Simulation summary

[r²SCAN] Al4 Ni1 Rh1 (I422): D_calc = 5.020 g cm⁻³, ⟨dNN⟩ = 2.503 Å, lattice parameter along the a axis = 5.852 Å, c lattice constant = 5.207 Å, mean bond length between the Al site and its 4 nearest neighbours = 2.503 Å